Computed values

## Rh2ZnIn5 in P42/m, (001) surface, 10.7 Å film
HSE06 results
remark: doubtful: it includes the strain energy of another functional's geometry
specific surface energy: 1.29 J/m2

## Mg-Y compound Mg15Y in P-6m2, cadmium on the magnesium site (CdMg) (site 1 of 5), 1/45 substitution
SG4 results
mean density of states in a window of roughly ±0.4 eV centred on E_F: 0.477 states/eV per atom

## Ca3Zn2Ge4 (calcium zinc germanide) in C2/m, (010) slab, 6.3 Å thick film
r2SCAN+D3(BJ) results
vacuum work function: 3.71 eV

## Pd6ZnSi (palladium zinc silicide) in I4/mmm, (100) slab, 10.1 Å thick film
rev-vdW-DF2 results
remark: doubtful
mean density of states in a window of roughly ±0.2 eV centred on E_F: 0.559 states/eV per atom

## V-Rh-Ga compound VRh2Ga in I4/mmm, (100) slab, 3.9 Å thick film
SOGGA results
vacuum work function: 4.58 eV

## SrCoNiP2 (strontium cobalt nickel phosphide) in I-4m2, neutral nickel-site vacancy (VNi), supercell of 25 atoms
PBEsol results
mean density of states in a window of roughly ±0.4 eV centred on E_F: 0.767 states/eV per atom
cell spin magnetic moment: 0.000 μB
largest single-site spin moment (m_max): 0.000 μB

## La-Rh-Co-Pt compound La6Rh2CoPt in R3, neutral rhodium-site vacancy (VRh) (next to 1 Co and 6 La), supercell of 30 atoms
r²SCAN results
mean density of states in a window of roughly ±0.4 eV centred on E_F: 0.779 states/eV per atom

## Mg2ZrO4 in C2/m
r²SCAN results
heat of formation: -3.21 eV per atom

## Fe-Co-Ni compound FeCoNi3 in Cm
optB86b-vdW results
remark: doubtful: it includes the strain energy of another functional's geometry
E_mix (ref. Fe2Ni3 and Co2Ni3, both C2/m): -11.48 meV per atom

## Fe-Zn compound Fe8Zn in I4/mmm, (100) slab, 8.4 Å thick film
HSE06 results
computed energy gap: 0.00 eV

## Sr2ScZrO6 (strontium scandium zirconium oxide) in C2/m, fluorine on the oxygen site (FO) (3-fold site), 1/18 substitution
r2SCAN+D3(BJ) results
remark: doubtful: it includes the strain energy of another functional's geometry
substitution energy: -3.77 eV

## Zr3GeO8 in Fmm2, sulfur on the oxygen site (SO) (3-fold site), 1/16 substitution
LDA results
remark: doubtful: it includes the strain energy of another functional's geometry
substitution energy: 5.26 eV

## Y3Rh8Ga in Cm, neutral Rh vacancy (site 1 of 4), 36-atom cell
PBEsol results
mean density of states in a window of roughly ±0.4 eV centred on E_F: 0.883 states/eV per atom

## BSe in P-3m1, sheet, 3 layers
LDA+SOC results
average electron effective mass: 0.33 mₑ

## Sc-Pd-Pt-Zn compound Sc2Pd3PtZn3 in Cm
r²SCAN results
calculated density: 9.476 g/cm^3
average distance from each atom to its closest neighbor: 2.668 Å
a: 8.396 Å
length of lattice vector b: 4.121 Å
unit-cell parameter c: 8.323 Å
lattice angle β of the conventional cell: 103.1 degrees

## CdSe in P42/mnm, (001) surface, 10.8 Å film
PBEsol results
specific surface energy: 0.35 J/m2

## Pt4Pd4Bi in I4/mmm, (100) surface, 16.9 Å film
r2SCAN+SOC results
mean density of states in a window of roughly ±0.2 eV centred on E_F: 0.968 states/eV per atom

## BaSr2CaO4 in P4/mmm
PBEsol results
average high-frequency dielectric constant: 4.013
polarization-averaged long-wavelength refractive index: 2.003
birefringence Δn (n_e − n_o): 0.000

## Ca-Y-Pt compound Ca3YPt4 in I4/mmm, neutral yttrium on the calcium site (YCa) (8-fold site), supercell of 32 atoms
HSEsol results
remark: doubtful
mean density of states in a window of roughly ±0.4 eV centred on E_F: 0.283 states/eV per atom

## Sr3TiAl2O9 (strontium titanium aluminum oxide) in P-3m1
r²SCAN results
a: 5.420 Å
unit-cell parameter c: 6.645 Å

## Ir3S8 (iridium sulfide) in R-3, selenium on the sulfur site (SeS) (4-fold site), 1/24 substitution
vdW-DF2 results
mean density of states in a window of roughly ±0.4 eV centred on E_F: 0.328 states/eV per atom

## Ba3Bi4O12 (barium bismuth oxide) in Im-3, neutral barium-site vacancy (VBa), supercell of 38 atoms
r²SCAN results
mean density of states in a window of roughly ±0.4 eV centred on E_F: 0.090 states/eV per atom

## B8P2As2BiSb3 in Pm
PBEsol results
remark: doubtful
average electron effective mass: 0.31 mₑ

## δ-Al3Ni2, (11-20) slab, 4.0 Å thick film
r2SCAN+rVV10 results
specific surface energy: 2.05 J/m2